Relaxed structures from a DFT study of these cases:
- a 2-atom Mg cluster on θ-TaN(0001), with a full layer of NH in the places of the next N
- a single Mg adatom on θ-TaN(0001), with a full layer of NH in the places of the next N
- a 3-atom Mg cluster on θ-TaN(0001), with a full layer of NH in the places of the next N
- a 4-atom Mg cluster on θ-TaN(0001), with a full layer of NH in the places of the next N

They can include metastable forms and reference structures, such as a clean host or a free molecule. Learned potentials proposed many of the starting structures, and made any amorphous part.

A slab (H12Mg2N48Ta48), relaxed in RPBE with the first 36 atoms held:
110
Lattice="10.1499 0 0 -5.0749 8.79 0 0 0 29.4" pbc="T T F"
Ta 0 0 2
Ta 5.075 0 2
Ta 2.537 1.465 2
Ta 7.612 1.465 2
Ta 0 2.93 2
Ta 5.075 2.93 2
Ta -2.538 4.395 2
Ta 2.537 4.395 2
Ta 0 5.86 2
Ta 5.075 5.86 2
Ta -2.538 7.325 2
Ta 2.537 7.325 2
N 3.383 0 3.44
N 8.458 0 3.44
N 0.846 1.465 3.44
N 5.921 1.465 3.44
N -1.692 2.93 3.44
N 3.383 2.93 3.44
N 0.846 4.395 3.44
N 5.921 4.395 3.44
N -1.692 5.86 3.44
N 3.383 5.86 3.44
N -4.229 7.325 3.44
N 0.846 7.325 3.44
Ta 0 0 4.88
Ta 5.075 0 4.88
Ta 2.537 1.465 4.88
Ta 7.612 1.465 4.88
Ta 0 2.93 4.88
Ta 5.075 2.93 4.88
Ta -2.538 4.395 4.88
Ta 2.537 4.395 4.88
Ta 0 5.86 4.88
Ta 5.075 5.86 4.88
Ta -2.538 7.325 4.88
Ta 2.537 7.325 4.88
N 8.458 0.001 6.337
N 0.845 1.466 6.335
N 5.921 1.463 6.338
N 3.383 2.93 6.334
N 8.457 2.929 6.337
N 0.845 4.396 6.336
N 5.92 4.396 6.335
N -1.693 5.861 6.337
N 3.383 5.861 6.336
N -4.228 7.325 6.337
N 0.845 7.326 6.337
N -1.69 8.789 6.338
Ta 0.003 0.002 7.811
Ta 2.54 1.466 7.809
Ta 7.611 1.461 7.818
Ta -0.003 2.93 7.811
Ta 5.073 2.928 7.809
Ta 2.535 4.399 7.811
Ta 7.609 4.393 7.811
Ta -0.002 5.862 7.814
Ta 5.076 5.862 7.811
Ta -2.534 7.324 7.818
Ta 2.537 7.327 7.814
Ta 0.002 8.786 7.818
N 8.462 0.003 9.25
N 0.851 1.465 9.24
N 3.381 2.934 9.239
N 8.445 2.922 9.25
N 0.835 4.403 9.245
N 5.917 4.39 9.24
N -1.697 5.858 9.25
N 3.381 5.873 9.245
N -4.216 7.332 9.25
N 3.398 0 9.254
N 5.913 1.452 9.254
N 0.847 7.322 9.254
Ta 0.007 0.003 10.716
Ta 2.538 1.464 10.709
Ta -0.005 2.931 10.723
Ta 5.075 2.928 10.709
Ta 2.535 4.399 10.723
Ta 7.606 4.39 10.716
Ta -0.015 5.847 10.731
Ta 5.076 5.865 10.723
Ta 2.555 7.331 10.731
Ta 5.071 0.007 10.762
Ta 7.618 1.479 10.759
Ta -2.553 7.327 10.759
N 0.848 1.471 11.981
N 3.385 2.927 11.975
N -1.682 2.95 12.001
N 0.855 4.381 11.989
N 5.914 4.396 11.981
N 3.39 5.845 11.989
N 5.898 7.326 12.001
N 3.379 0.002 12.093
N 8.437 0 12.111
N 5.921 1.469 12.093
N -1.681 5.879 12.111
N 0.891 7.246 12.142
H 1.28 6.573 12.818
H 3.117 0.561 12.914
H 5.567 1.976 12.913
H -2.015 5.265 12.864
H 4.06 8.772 12.864
H 0.858 1.512 12.999
H -1.663 2.935 13.019
H 3.353 2.982 12.992
H 0.835 4.321 13.006
H 5.875 4.408 12.999
H 3.453 5.833 13.006
H 5.902 7.303 13.019
Mg 6.758 0.036 13.374
Mg -0.873 7.35 13.374

A slab (H12Mg2N48Ta48, net moment 3 μB), relaxed in r2SCAN+rVV10 with the first 36 atoms held:
110
Lattice="10.1499 0 0 -5.0749 8.79 0 0 0 29.4" pbc="T T F"
Ta 0 0 2
Ta 5.075 0 2
Ta 2.537 1.465 2
Ta 7.612 1.465 2
Ta 0 2.93 2
Ta 5.075 2.93 2
Ta -2.538 4.395 2
Ta 2.537 4.395 2
Ta 0 5.86 2
Ta 5.075 5.86 2
Ta -2.538 7.325 2
Ta 2.537 7.325 2
N 3.383 0 3.44
N 8.458 0 3.44
N 0.846 1.465 3.44
N 5.921 1.465 3.44
N -1.692 2.93 3.44
N 3.383 2.93 3.44
N 0.846 4.395 3.44
N 5.921 4.395 3.44
N -1.692 5.86 3.44
N 3.383 5.86 3.44
N -4.229 7.325 3.44
N 0.846 7.325 3.44
Ta 0 0 4.88
Ta 5.075 0 4.88
Ta 2.537 1.465 4.88
Ta 7.612 1.465 4.88
Ta 0 2.93 4.88
Ta 5.075 2.93 4.88
Ta -2.538 4.395 4.88
Ta 2.537 4.395 4.88
Ta 0 5.86 4.88
Ta 5.075 5.86 4.88
Ta -2.538 7.325 4.88
Ta 2.537 7.325 4.88
N 3.384 0 6.313
N 8.459 0.001 6.316
N 0.844 1.465 6.315
N 5.922 1.465 6.315
N -1.691 2.929 6.314
N 3.383 2.93 6.314
N 0.845 4.394 6.316
N 5.92 4.395 6.313
N -1.692 5.86 6.314
N 3.383 5.86 6.314
N -4.23 7.326 6.315
N 0.845 7.325 6.314
Ta -0.001 0.002 7.773
Ta 5.077 -0.001 7.768
Ta 2.537 1.464 7.767
Ta 7.615 1.466 7.773
Ta -0.002 2.928 7.774
Ta 5.078 2.93 7.768
Ta 2.537 4.392 7.769
Ta 7.612 4.395 7.767
Ta -0.003 5.858 7.769
Ta 5.073 5.862 7.768
Ta -2.539 7.328 7.768
Ta 2.538 7.326 7.768
N 3.387 0.004 9.173
N 8.458 0 9.182
N 0.846 1.465 9.183
N 5.932 1.464 9.181
N -1.692 2.931 9.182
N 3.386 2.926 9.173
N 0.839 4.384 9.184
N 5.922 4.4 9.173
N -1.697 5.86 9.173
N 3.379 5.859 9.175
N 0.847 7.321 9.175
N 5.914 7.335 9.181
Ta 5.08 0.002 10.638
Ta 2.541 1.462 10.624
Ta 5.082 2.926 10.637
Ta 2.541 4.377 10.637
Ta 7.608 4.397 10.624
Ta -0.017 5.854 10.637
Ta 5.074 5.865 10.638
Ta -2.545 7.33 10.637
Ta 2.543 7.335 10.623
Ta 7.598 1.467 10.659
Ta 0.007 2.942 10.66
Ta -5.067 8.779 10.659
N 5.904 1.463 11.887
N 3.385 2.927 11.871
N 0.861 4.421 11.881
N 5.917 4.395 11.872
N -1.695 5.861 11.871
N 3.371 5.86 11.867
N 0.851 7.314 11.867
N 5.928 7.309 11.887
N -1.69 8.787 11.872
N 0.852 1.467 11.973
N -1.694 2.937 11.972
N 3.38 8.785 11.97
H 1.458 1.464 12.795
H 8.15 3.459 12.795
H 3.085 8.273 12.804
H 5.876 1.465 12.899
H 3.411 2.956 12.883
H 5.889 4.415 12.884
H 0.883 4.46 12.893
H 3.353 5.83 12.879
H -1.683 5.897 12.883
H -4.207 7.286 12.899
H 0.835 7.284 12.879
H -1.659 8.772 12.884
Mg -0.845 1.468 13.125
Mg 9.278 1.5 16.197

A slab (H12Mg2N48Ta48, net moment 0.5 μB), relaxed in RPBE with the first 36 atoms held:
110
Lattice="10.1499 0 0 -5.0749 8.79 0 0 0 29.4" pbc="T T F"
Ta 0 0 2
Ta 5.075 0 2
Ta 2.537 1.465 2
Ta 7.612 1.465 2
Ta 0 2.93 2
Ta 5.075 2.93 2
Ta -2.538 4.395 2
Ta 2.537 4.395 2
Ta 0 5.86 2
Ta 5.075 5.86 2
Ta -2.538 7.325 2
Ta 2.537 7.325 2
N 3.383 0 3.44
N 8.458 0 3.44
N 0.846 1.465 3.44
N 5.921 1.465 3.44
N -1.692 2.93 3.44
N 3.383 2.93 3.44
N 0.846 4.395 3.44
N 5.921 4.395 3.44
N -1.692 5.86 3.44
N 3.383 5.86 3.44
N -4.229 7.325 3.44
N 0.846 7.325 3.44
Ta 0 0 4.88
Ta 5.075 0 4.88
Ta 2.537 1.465 4.88
Ta 7.612 1.465 4.88
Ta 0 2.93 4.88
Ta 5.075 2.93 4.88
Ta -2.538 4.395 4.88
Ta 2.537 4.395 4.88
Ta 0 5.86 4.88
Ta 5.075 5.86 4.88
Ta -2.538 7.325 4.88
Ta 2.537 7.325 4.88
N 3.383 0 6.334
N 8.459 0.001 6.337
N 0.844 1.465 6.337
N 5.922 1.465 6.337
N -1.691 2.929 6.337
N 3.383 2.93 6.334
N 0.845 4.394 6.337
N 5.92 4.395 6.334
N -1.692 5.86 6.334
N 3.383 5.86 6.334
N -4.23 7.326 6.337
N 0.845 7.325 6.334
Ta -0.002 0.002 7.82
Ta 5.077 0 7.812
Ta 2.537 1.465 7.811
Ta 7.615 1.465 7.82
Ta -0.001 2.928 7.82
Ta 5.077 2.93 7.812
Ta -2.538 4.395 7.811
Ta 2.536 4.393 7.812
Ta -0.002 5.858 7.812
Ta 5.073 5.862 7.812
Ta -2.538 7.327 7.812
Ta 2.537 7.325 7.811
N 3.387 0.005 9.238
N 5.934 1.465 9.248
N 3.387 2.925 9.238
N 0.839 4.384 9.248
N 5.923 4.4 9.238
N -1.698 5.861 9.238
N 3.377 5.859 9.238
N -4.236 7.336 9.248
N 0.848 7.32 9.238
N 8.458 0 9.251
N 0.845 1.465 9.251
N -1.692 2.93 9.251
Ta 5.08 -0.001 10.723
Ta 2.54 1.465 10.71
Ta 5.08 2.931 10.723
Ta -2.539 4.397 10.71
Ta 2.535 4.39 10.723
Ta -0.003 5.856 10.723
Ta 5.072 5.864 10.723
Ta -2.54 7.33 10.723
Ta 2.536 7.322 10.71
Ta 7.598 1.465 10.755
Ta 0.007 2.942 10.755
Ta -5.068 8.778 10.755
N 3.384 0 11.981
N 5.899 1.465 11.997
N 3.384 2.93 11.981
N 0.857 4.414 11.997
N 5.92 4.396 11.981
N -1.693 5.861 11.981
N 3.382 5.859 11.981
N -4.218 7.306 11.997
N 0.845 7.324 11.981
N 0.852 1.465 12.092
N -1.695 2.935 12.091
N 3.38 8.785 12.091
H 1.479 1.465 12.905
H -2.007 3.477 12.906
H 3.067 8.242 12.905
H 5.865 1.465 13.014
H 3.418 2.944 12.999
H 0.874 4.443 13.014
H 5.891 4.418 12.999
H 3.378 5.823 12.999
H -1.697 5.897 12.999
H -4.201 7.277 13.014
H 0.816 7.302 12.999
H -1.657 8.775 12.999
Mg -0.846 1.464 13.291
Mg -0.843 1.474 16.434

A slab (H12Mg3N48Ta48), relaxed in PBEsol with the first 36 atoms held:
111
Lattice="10.1499 0 0 -5.0749 8.79 0 0 0 29.4" pbc="T T F"
Ta 0 0 2
Ta 5.075 0 2
Ta 2.537 1.465 2
Ta 7.612 1.465 2
Ta 0 2.93 2
Ta 5.075 2.93 2
Ta -2.538 4.395 2
Ta 2.537 4.395 2
Ta 0 5.86 2
Ta 5.075 5.86 2
Ta -2.538 7.325 2
Ta 2.537 7.325 2
N 3.383 0 3.44
N 8.458 0 3.44
N 0.846 1.465 3.44
N 5.921 1.465 3.44
N -1.692 2.93 3.44
N 3.383 2.93 3.44
N 0.846 4.395 3.44
N 5.921 4.395 3.44
N -1.692 5.86 3.44
N 3.383 5.86 3.44
N -4.229 7.325 3.44
N 0.846 7.325 3.44
Ta 0 0 4.88
Ta 5.075 0 4.88
Ta 2.537 1.465 4.88
Ta 7.612 1.465 4.88
Ta 0 2.93 4.88
Ta 5.075 2.93 4.88
Ta -2.538 4.395 4.88
Ta 2.537 4.395 4.88
Ta 0 5.86 4.88
Ta 5.075 5.86 4.88
Ta -2.538 7.325 4.88
Ta 2.537 7.325 4.88
N 8.458 -0.001 6.31
N 0.844 1.464 6.309
N 5.92 1.464 6.31
N -1.692 2.931 6.31
N 3.383 2.93 6.308
N 0.845 4.396 6.31
N 5.92 4.397 6.312
N -1.692 5.86 6.311
N 3.385 5.861 6.312
N -4.229 7.324 6.312
N 0.846 7.326 6.313
N -1.691 8.788 6.311
Ta 0 -0.001 7.757
Ta 2.535 1.461 7.753
Ta 7.61 1.464 7.754
Ta -0.004 2.931 7.755
Ta 5.07 2.93 7.754
Ta 2.539 4.396 7.753
Ta 7.61 4.397 7.757
Ta 0.002 5.86 7.758
Ta 5.077 5.862 7.762
Ta -2.535 7.321 7.758
Ta 2.541 7.326 7.76
Ta 0 8.788 7.759
N 0.841 1.461 9.164
N 5.913 1.461 9.169
N 3.376 2.927 9.159
N 8.445 2.936 9.164
N 0.847 4.402 9.165
N 5.91 4.402 9.175
N -1.688 5.857 9.172
N 3.398 5.864 9.174
N -4.215 7.329 9.178
N 0.859 7.327 9.175
N -1.696 8.777 9.169
N 3.384 8.789 9.168
Ta -0.004 0.015 10.615
Ta 5.082 0.015 10.64
Ta 2.535 1.465 10.599
Ta 7.61 1.472 10.605
Ta 0 2.929 10.617
Ta 5.071 2.927 10.604
Ta 2.534 4.393 10.6
Ta 7.6 4.378 10.619
Ta 0.018 5.86 10.619
Ta -2.536 7.321 10.623
Ta 2.523 7.327 10.627
Ta 5.068 5.852 10.653
N 3.38 2.931 11.849
N 3.387 0.001 11.945
N 0.857 1.47 11.855
N 5.93 1.483 11.865
N -1.685 2.924 11.862
N 0.85 4.387 11.861
N 3.368 5.871 11.949
N 5.931 4.4 11.952
N -1.665 5.785 12.019
N 0.823 7.324 11.963
N -4.19 7.379 11.986
N 3.39 8.772 11.958
H -1.191 5.078 12.61
H 3.059 0.584 12.734
H 8.116 0.607 12.704
H 5.569 3.82 12.725
H 3.07 5.288 12.748
H -3.842 8 12.742
H 1.437 7.302 12.795
H 0.814 1.544 12.874
H 5.906 1.474 12.887
H 3.337 2.918 12.87
H 8.437 2.9 12.885
H 0.9 4.353 12.883
Mg 4.205 7.315 13.164
Mg -0.865 7.359 13.152
Mg 6.74 5.809 13.257

A slab (H12Mg3N48Ta48, net moment 0.6 μB), relaxed in PBEsol with the first 36 atoms held:
111
Lattice="10.1499 0 0 -5.0749 8.79 0 0 0 29.4" pbc="T T F"
Ta 0 0 2
Ta 5.075 0 2
Ta 2.537 1.465 2
Ta 7.612 1.465 2
Ta 0 2.93 2
Ta 5.075 2.93 2
Ta -2.538 4.395 2
Ta 2.537 4.395 2
Ta 0 5.86 2
Ta 5.075 5.86 2
Ta -2.538 7.325 2
Ta 2.537 7.325 2
N 3.383 0 3.44
N 8.458 0 3.44
N 0.846 1.465 3.44
N 5.921 1.465 3.44
N -1.692 2.93 3.44
N 3.383 2.93 3.44
N 0.846 4.395 3.44
N 5.921 4.395 3.44
N -1.692 5.86 3.44
N 3.383 5.86 3.44
N -4.229 7.325 3.44
N 0.846 7.325 3.44
Ta 0 0 4.88
Ta 5.075 0 4.88
Ta 2.537 1.465 4.88
Ta 7.612 1.465 4.88
Ta 0 2.93 4.88
Ta 5.075 2.93 4.88
Ta -2.538 4.395 4.88
Ta 2.537 4.395 4.88
Ta 0 5.86 4.88
Ta 5.075 5.86 4.88
Ta -2.538 7.325 4.88
Ta 2.537 7.325 4.88
N 8.455 0.001 6.311
N 0.846 1.465 6.308
N 5.921 1.463 6.31
N 3.383 2.93 6.308
N 8.455 2.93 6.312
N 0.846 4.395 6.308
N 5.921 4.396 6.31
N -1.695 5.859 6.311
N 3.383 5.862 6.312
N -4.228 7.324 6.31
N 0.847 7.326 6.31
N -1.692 8.788 6.312
Ta -0.001 0.003 7.753
Ta 2.539 1.464 7.755
Ta 7.607 1.466 7.76
Ta -0.002 2.93 7.752
Ta 5.076 2.93 7.753
Ta 2.539 4.396 7.755
Ta 7.607 4.394 7.76
Ta -0.001 5.857 7.753
Ta 5.076 5.865 7.758
Ta -2.538 7.322 7.76
Ta 2.537 7.328 7.76
Ta 0.001 8.785 7.758
N 8.455 0.018 9.172
N 0.844 1.467 9.159
N 5.914 1.46 9.17
N 3.393 2.93 9.159
N 8.447 2.93 9.175
N 0.844 4.393 9.159
N 5.914 4.401 9.17
N -1.695 5.842 9.172
N 3.389 5.873 9.173
N -4.225 7.335 9.168
N 0.85 7.315 9.168
N -1.686 8.777 9.173
Ta -0.002 0.005 10.591
Ta 2.54 1.465 10.615
Ta 7.617 1.469 10.645
Ta -0.002 2.93 10.598
Ta 5.075 2.93 10.589
Ta -2.533 4.391 10.645
Ta 2.54 4.395 10.615
Ta -0.002 5.855 10.591
Ta 5.065 5.879 10.622
Ta -2.523 7.337 10.64
Ta 2.552 7.313 10.64
Ta -0.01 8.771 10.622
N 0.842 1.466 11.846
N 0.841 4.395 11.846
N 3.383 0.018 11.874
N 8.468 0.007 11.938
N 3.384 2.93 11.855
N 8.451 2.93 11.94
N 3.383 5.842 11.874
N -1.681 5.853 11.938
N -4.218 7.335 11.945
N 0.857 7.315 11.945
N 5.852 1.474 12.001
N 5.852 4.386 12.001
H 5.053 1.515 12.658
H 5.053 4.345 12.657
H 8.993 0.134 12.82
H -1.063 2.93 12.755
H -1.157 5.726 12.82
H 0.615 6.749 12.773
H -4.46 7.901 12.773
H 0.902 1.498 12.866
H 3.309 2.93 12.876
H 0.902 4.362 12.866
H 3.355 5.875 12.896
H -1.72 8.775 12.896
Mg -3.371 5.885 13.159
Mg 1.704 8.765 13.159
Mg 6.858 2.93 13.293

A slab (H12Mg3N48Ta48), relaxed in PBEsol with the first 36 atoms held:
111
Lattice="10.1499 0 0 -5.0749 8.79 0 0 0 29.4" pbc="T T F"
Ta 0 0 2
Ta 5.075 0 2
Ta 2.537 1.465 2
Ta 7.612 1.465 2
Ta 0 2.93 2
Ta 5.075 2.93 2
Ta -2.538 4.395 2
Ta 2.537 4.395 2
Ta 0 5.86 2
Ta 5.075 5.86 2
Ta -2.538 7.325 2
Ta 2.537 7.325 2
N 3.383 0 3.44
N 8.458 0 3.44
N 0.846 1.465 3.44
N 5.921 1.465 3.44
N -1.692 2.93 3.44
N 3.383 2.93 3.44
N 0.846 4.395 3.44
N 5.921 4.395 3.44
N -1.692 5.86 3.44
N 3.383 5.86 3.44
N -4.229 7.325 3.44
N 0.846 7.325 3.44
Ta 0 0 4.88
Ta 5.075 0 4.88
Ta 2.537 1.465 4.88
Ta 7.612 1.465 4.88
Ta 0 2.93 4.88
Ta 5.075 2.93 4.88
Ta -2.538 4.395 4.88
Ta 2.537 4.395 4.88
Ta 0 5.86 4.88
Ta 5.075 5.86 4.88
Ta -2.538 7.325 4.88
Ta 2.537 7.325 4.88
N 3.383 -0.001 6.309
N 8.457 0 6.307
N 0.845 1.467 6.308
N 5.921 1.464 6.309
N -1.69 2.93 6.31
N 3.382 2.932 6.308
N 0.845 4.395 6.312
N 5.921 4.396 6.307
N -1.691 5.86 6.309
N 3.382 5.859 6.31
N -4.228 7.324 6.309
N 0.845 7.324 6.31
Ta 0.002 0.001 7.753
Ta 5.074 -0.001 7.759
Ta 2.536 1.468 7.754
Ta 7.614 1.463 7.756
Ta 0.001 2.933 7.762
Ta 5.074 2.929 7.753
Ta -2.535 4.396 7.756
Ta 2.535 4.396 7.763
Ta -0.001 5.862 7.764
Ta 5.076 5.858 7.756
Ta -2.535 7.326 7.759
Ta 2.536 7.324 7.757
N 3.378 0.009 9.163
N 0.844 1.469 9.16
N 5.918 1.459 9.162
N -1.685 2.93 9.167
N 3.379 2.933 9.16
N 0.84 4.405 9.178
N 5.927 4.389 9.156
N -1.689 5.863 9.169
N 3.38 5.854 9.168
N -4.222 7.324 9.161
N 0.841 7.324 9.169
N 3.385 8.782 9.156
Ta 5.083 0.012 10.63
Ta 2.541 1.458 10.6
Ta 7.614 1.462 10.612
Ta -0.014 2.932 10.642
Ta 5.076 2.928 10.594
Ta -2.535 4.393 10.604
Ta 2.54 4.408 10.644
Ta 0.006 5.848 10.634
Ta 5.075 5.857 10.614
Ta -2.553 7.323 10.629
Ta 2.536 7.322 10.605
Ta 5.076 8.786 10.594
N 5.921 4.391 11.844
N 3.385 8.787 11.843
N 3.379 0.005 11.895
N 0.84 1.449 11.916
N 5.926 1.482 11.851
N 3.397 2.927 11.917
N 8.439 2.929 11.862
N -1.688 5.867 11.948
N 3.39 5.876 11.862
N 0.835 7.324 11.95
N 5.903 7.328 11.853
N 0.855 4.376 11.967
H 3.088 0.503 12.759
H 0.562 0.949 12.776
H 3.966 2.914 12.78
H 0.572 4.869 12.83
H -2.016 5.336 12.77
H 1.46 7.341 12.77
H 8.473 0.003 12.865
H 5.981 1.49 12.871
H 8.418 2.897 12.883
H 5.916 4.386 12.866
H 3.439 5.881 12.883
H 5.895 7.299 12.875
Mg 1.722 2.871 13.156
Mg -0.88 7.382 13.165
Mg 2.948 0.717 15.112

A slab (H12Mg3N48Ta48), relaxed in PBEsol with the first 36 atoms held:
111
Lattice="10.1499 0 0 -5.0749 8.79 0 0 0 29.4" pbc="T T F"
Ta 0 0 2
Ta 5.075 0 2
Ta 2.537 1.465 2
Ta 7.612 1.465 2
Ta 0 2.93 2
Ta 5.075 2.93 2
Ta -2.538 4.395 2
Ta 2.537 4.395 2
Ta 0 5.86 2
Ta 5.075 5.86 2
Ta -2.538 7.325 2
Ta 2.537 7.325 2
N 3.383 0 3.44
N 8.458 0 3.44
N 0.846 1.465 3.44
N 5.921 1.465 3.44
N -1.692 2.93 3.44
N 3.383 2.93 3.44
N 0.846 4.395 3.44
N 5.921 4.395 3.44
N -1.692 5.86 3.44
N 3.383 5.86 3.44
N -4.229 7.325 3.44
N 0.846 7.325 3.44
Ta 0 0 4.88
Ta 5.075 0 4.88
Ta 2.537 1.465 4.88
Ta 7.612 1.465 4.88
Ta 0 2.93 4.88
Ta 5.075 2.93 4.88
Ta -2.538 4.395 4.88
Ta 2.537 4.395 4.88
Ta 0 5.86 4.88
Ta 5.075 5.86 4.88
Ta -2.538 7.325 4.88
Ta 2.537 7.325 4.88
N 3.382 0.001 6.309
N 8.457 0.002 6.31
N 0.846 1.466 6.31
N 5.923 1.465 6.308
N -1.691 2.93 6.313
N 3.382 2.93 6.31
N 0.846 4.394 6.31
N 5.923 4.395 6.308
N -1.693 5.859 6.31
N 3.382 5.86 6.309
N -4.229 7.326 6.308
N 0.846 7.325 6.308
Ta -0.001 0.002 7.757
Ta 5.074 0.001 7.753
Ta 2.537 1.466 7.759
Ta 7.614 1.466 7.762
Ta 0.001 2.929 7.764
Ta 5.077 2.93 7.754
Ta -2.536 4.393 7.762
Ta 2.536 4.394 7.759
Ta -0.001 5.857 7.757
Ta 5.074 5.858 7.753
Ta -2.541 7.325 7.756
Ta 2.534 7.325 7.757
N 3.38 0.005 9.162
N 8.454 0.007 9.168
N 0.847 1.47 9.168
N 5.926 1.468 9.159
N -1.679 2.93 9.178
N 3.394 2.93 9.163
N 0.847 4.391 9.168
N 5.926 4.393 9.159
N -1.695 5.853 9.168
N 3.38 5.855 9.162
N 0.836 7.322 9.157
N 5.911 7.328 9.157
Ta 5.073 0.001 10.595
Ta 10.148 0.001 10.604
Ta 2.543 1.452 10.629
Ta 7.621 1.456 10.643
Ta -0.013 2.931 10.633
Ta 5.066 2.93 10.6
Ta -2.529 4.405 10.643
Ta 2.543 4.409 10.63
Ta -0.002 5.86 10.605
Ta 5.072 5.86 10.595
Ta -2.539 7.324 10.614
Ta 2.536 7.327 10.614
N 0.844 7.327 11.843
N 5.919 7.324 11.843
N 0.849 1.476 11.948
N 5.913 1.455 11.917
N 3.39 2.931 11.894
N 0.849 4.385 11.949
N 5.912 4.407 11.918
N -1.681 5.875 11.862
N 3.394 5.873 11.853
N -1.68 8.778 11.852
N 3.394 8.777 11.862
N 8.437 2.931 11.968
H 0.542 0.919 12.76
H 5.611 0.953 12.768
H -1.142 2.931 12.829
H 3.962 2.93 12.762
H 0.542 4.941 12.762
H 5.611 4.906 12.77
H -1.705 5.913 12.883
H 3.372 5.899 12.874
H 0.836 7.333 12.865
H 5.912 7.314 12.865
H -1.702 8.748 12.874
H 3.37 8.735 12.882
Mg 1.755 2.93 13.159
Mg 6.702 2.93 13.151
Mg 4.228 2.929 15.098

A slab (H12Mg3N48Ta48, net moment 0.7 μB), relaxed in PBEsol with the first 36 atoms held:
111
Lattice="10.1499 0 0 -5.0749 8.79 0 0 0 29.4" pbc="T T F"
Ta 0 0 2
Ta 5.075 0 2
Ta 2.537 1.465 2
Ta 7.612 1.465 2
Ta 0 2.93 2
Ta 5.075 2.93 2
Ta -2.538 4.395 2
Ta 2.537 4.395 2
Ta 0 5.86 2
Ta 5.075 5.86 2
Ta -2.538 7.325 2
Ta 2.537 7.325 2
N 3.383 0 3.44
N 8.458 0 3.44
N 0.846 1.465 3.44
N 5.921 1.465 3.44
N -1.692 2.93 3.44
N 3.383 2.93 3.44
N 0.846 4.395 3.44
N 5.921 4.395 3.44
N -1.692 5.86 3.44
N 3.383 5.86 3.44
N -4.229 7.325 3.44
N 0.846 7.325 3.44
Ta 0 0 4.88
Ta 5.075 0 4.88
Ta 2.537 1.465 4.88
Ta 7.612 1.465 4.88
Ta 0 2.93 4.88
Ta 5.075 2.93 4.88
Ta -2.538 4.395 4.88
Ta 2.537 4.395 4.88
Ta 0 5.86 4.88
Ta 5.075 5.86 4.88
Ta -2.538 7.325 4.88
Ta 2.537 7.325 4.88
N 3.384 0.002 6.31
N 8.457 0.001 6.308
N 0.847 1.467 6.31
N 5.919 1.465 6.311
N -1.691 2.929 6.309
N 3.383 2.93 6.311
N 0.847 4.394 6.311
N 5.919 4.394 6.309
N -1.691 5.86 6.308
N 3.383 5.859 6.309
N -4.23 7.324 6.308
N 0.844 7.326 6.309
Ta -0.001 0 7.752
Ta 5.073 0.003 7.762
Ta 2.538 1.467 7.76
Ta 7.611 1.466 7.756
Ta 0.004 2.93 7.762
Ta 5.074 2.93 7.762
Ta -2.537 4.394 7.753
Ta 2.538 4.395 7.762
Ta 0.001 5.859 7.756
Ta 5.073 5.857 7.757
Ta -2.537 7.325 7.752
Ta 2.535 7.325 7.753
N 3.38 0.005 9.167
N 8.455 0.002 9.157
N 0.852 1.465 9.167
N 5.915 1.47 9.172
N -1.682 2.927 9.168
N 3.385 2.934 9.173
N 0.852 4.392 9.172
N 5.92 4.389 9.164
N -1.688 5.859 9.157
N 3.378 5.856 9.164
N 0.839 7.332 9.168
N 5.917 7.319 9.16
Ta 10.145 0 10.595
Ta 2.536 1.463 10.629
Ta 7.604 1.462 10.611
Ta -0.024 2.927 10.64
Ta 5.081 2.934 10.637
Ta -2.532 4.398 10.597
Ta 2.537 4.402 10.637
Ta 0.001 5.851 10.611
Ta 5.088 5.883 10.624
Ta -2.535 7.322 10.595
Ta 2.537 7.332 10.597
Ta 0.009 8.768 10.64
N 8.458 0 11.848
N -1.692 5.86 11.848
N 0.83 1.455 11.932
N 8.429 2.926 11.862
N 5.933 4.411 11.928
N 3.391 5.879 11.928
N -4.216 7.348 11.853
N 0.857 7.297 11.862
N -1.693 8.772 11.932
N 5.89 1.453 11.983
N 3.4 2.959 11.952
N 0.851 4.363 11.983
H 6.588 1.477 12.744
H 6.557 4.384 12.75
H 0.522 4.979 12.744
H 0.585 0.886 12.757
H 3.055 6.405 12.75
H -2.064 8.275 12.757
H -1.686 2.942 12.884
H -1.713 5.869 12.871
H 0.853 7.336 12.884
H 5.906 7.3 12.874
H 3.401 8.776 12.871
Mg 4.142 1.458 13.119
Mg 1.728 2.851 13.119
Mg 4.27 4.466 13.114
H 2.671 1.695 14.37
